First-principles data

Calculations on Li2MgSnTe4 in I-42m with r2SCAN+rVV10 yield a volume of 32.2 Å³/atom. Calculations on LiRh<sub>2</sub>Ge in Fm-3m, No. 225 with phonons alone in r2SCAN, at 300 K yield a mean free path of electrons at 300 K in r2SCAN of 31.8 nm. With DD-r2SCANH, we obtain for cristobalite-like BPO<sub>4</sub> an excess of the least direct gap over the band gap by DD-r2SCANH of 0.25 eV. Calculations on KSeO<sub>2</sub>Cl in P2<sub>1</sub>/m, No. 11 with r2SCAN+rVV10 yield a calculated band gap of 2.14 eV. With HSE, we obtain for Li<sub>11</sub>Hf<sub>10</sub>O<sub>12</sub>N<sub>9</sub> in Immm, No. 71 a net magnetic moment of 0.00 μB/atom. With r²SCAN, we obtain for HgSbO<sub>3</sub> in P-31m, No. 162 a density-of-states mass of the electrons of 0.22 mₑ, an electron mass in the lightest direction of 0.14 mₑ, an electron mass in the heaviest direction of 0.28 mₑ, an electrons' distance to the next band at their edge of 4.02 eV, a density-of-states mass of the holes of 1.55 mₑ and a hole mass in the lightest direction of 0.40 mₑ. Calculations on Nb<sub>2</sub>WSe<sub>4</sub>Br<sub>2</sub> in Cm, No. 8 with r2SCAN+rVV10 yield a volume of 21.9 Å³/atom. With Boltzmann equation in PET-OMAD, on a structure that the potential relaxed and DFT didn't, we obtain for Cd2PtO4 in Cmmm (temperature: 300) a share of the lattice thermal conductivity that is tunnelling between modes at 300 K by the Boltzmann equation in a learned potential of 2 %, a share of the heat-carrying phonons' scattering that is by four-phonon collisions at 300 K by the Boltzmann equation in a learned potential of 8 % and a free path beyond which half of the heat is carried at 300 K by the Boltzmann equation in a learned potential of 30.3 nm. Calculations on HfVSi in P4/nmm, No. 129 with PBEsol with the coupling to phonons yield a Sommerfeld coefficient γ of 3.71 mJ/(mol K²). Calculations on SrBi in Cmcm, No. 63 with r²SCAN yield a formation energy of -0.86 eV/atom. With r2SCAN+rVV10, we obtain for KAg<sub>2</sub>P in I4/mmm, No. 139 a lowest optical vibration at Γ of 38 cm⁻¹ and a highest vibration at Γ, with the longitudinal shift of 311 cm⁻¹. With HSE, we obtain for NaSeO2F in Cc a calculated least direct gap of 4.54 eV. Calculations on TiRe2B in Cmcm with r²SCAN yield a formation energy of -0.51 eV/atom. Calculations on delafossite AgCoO<sub>2</sub> in R-3m, No. 166 (temperature: 300) with r2SCAN+U yield a lattice thermal conductivity in its best direction at 300 K by the Boltzmann equation in r2SCAN+U of 97.67 W/(m K), a lattice thermal conductivity in r2SCAN+U at 300 K in the worst direction of 41.82 W/(m K), a ratio of the lattice thermal conductivity in r2SCAN+U at 300 K in the best direction to that in the worst of 2.3, a mean lattice thermal conductivity with one isotope of each element at 300 K by the Boltzmann equation in r2SCAN+U of 80.20 W/(m K), a mean width of the phonons, as a share of their frequency, in r2SCAN+U at 300 K of 0.4 % and a share of the lattice thermal conductivity that is tunnelling between modes at 300 K by the Boltzmann equation in r2SCAN+U of 0.0 %. Calculations on MgTcB4 in Pmmm with r²SCAN yield a density of 5.24 g/cm³, a cohesive energy of 5.70 eV/atom and a states at Fermi level of 0.264 per eV per atom. Calculations on TiMoS<sub>2</sub> in P-6m2, No. 187 with r²SCAN yield a formation energy of -0.95 eV/atom.